Calculated properties

PBE+U gives Na3Li3CoO4 (P63mc) a formation energy of -1.61 eV per atom.
rev-vdW-DF2 predicts that WReS2Se2 (P-6m2, No. 187) has a formation energy of -0.46 eV per atom.
r²SCAN predicts that Al3As2Sb (Cm, No. 8) has a formation energy of -0.47 eV per atom.
PBE+D3(BJ) gives K6CdTe4 (P63mc, No. 186) (remark: doubtful: it includes the strain energy of another functional's geometry) a formation energy of -0.98 eV per atom.
r²SCAN gives MoPdGe2 (P21, No. 4) (remark: doubtful: it includes the strain energy of another functional's geometry) a formation energy of -0.17 eV per atom.
PBE+D3(BJ) predicts that Si3C2Ge (Imm2, No. 44) (remark: doubtful: it includes the strain energy of another functional's geometry) has a formation energy of 0.08 eV per atom.
GGA-PBEsol gives SnGe2SiO8 (P3, No. 143) (remark: doubtful: it includes the strain energy of another functional's geometry) a formation energy of -1.85 eV per atom.
MACE-MPA-0 (machine-learned potential) gives Cs2Sn2Cl3I3 (P-4m2) a formation energy of -1.30 eV per atom.
GGA-PBEsol gives Sr2TiRuO6 (P4/mmm, No. 123) a formation energy of -2.58 eV per atom.
GGA-PBE gives PtCoB2 (P21/m, No. 11) (remark: doubtful: it includes the strain energy of another functional's geometry) a formation energy of -0.11 eV per atom.
PET-OMAD-S+D3(BJ) (machine-learned potential) gives In4Se3S (P3m1, No. 156) a formation energy of -0.46 eV per atom.
GGA-PBEsol predicts that Cd5S3Se2 (I-4m2, No. 119) has a formation energy of -0.59 eV per atom.